First-principles data

At the HSE06 on r²SCAN geometries level, an O atom (bonded to 1 In and 3 Zn at 1.94 to 2.33 Å) in InGaZnO4 in the amorphous state (defect-free, melt-quenched sample 1) (remark: such values missed their lab check; a learned potential made the glass) shows a quadrupole coupling C_Q of ¹⁷O of 3.90 MHz.
According to HSE06 on r²SCAN geometries, an O atom (bonded to 1 Ga and 3 Zn at 1.93 to 2.04 Å) in a-InGaZnO (In:Ga:Zn = 1:1:2) (defect-free, melt-quenched sample 2) (remark: such values missed their lab check; a learned potential made the glass) has a quadrupole coupling C_Q of ¹⁷O of 2.62 MHz.
At the r²SCAN level, an O atom (bonded to 3 In and 1 Zn; 2.92 Å from the defect) at an O vacancy holding one H (charge +1; as H on metal; the missing O was bonded to 2 In and 1 Zn; nearest metals In at 1.8 Å, Zn at 1.9 Å, In at 2.1 Å, In at 3.3 Å and Zn at 3.4 Å) in a-InGaZnO (In:Ga:Zn = 3:1:1) (remark: such values missed their lab check; a learned potential made the glass; includes a lasting rearrangement of the glass) shows a quadrupole coupling C_Q of ¹⁷O of -2.23 MHz and a field-gradient asymmetry η of 0.41.
According to HSE06 on r²SCAN geometries, an O atom (bonded to 4 In; 3.72 Å from the defect) at interstitial H (charge -1; as a hydroxyl; nearest metals Zn at 2.5 Å, In at 2.7 Å, In at 2.8 Å, Ga at 2.9 Å and Zn at 2.9 Å) in a-InGaZnO (In:Ga:Zn = 2:2:1) (remark: such values missed their lab check; a learned potential made the glass; it may ionize in a larger cell; metals trap two of the electrons, and in HSE06 such forms are almost never as stable as charge +1; includes a lasting rearrangement of the glass) has a quadrupole coupling C_Q of ¹⁷O of -1.80 MHz.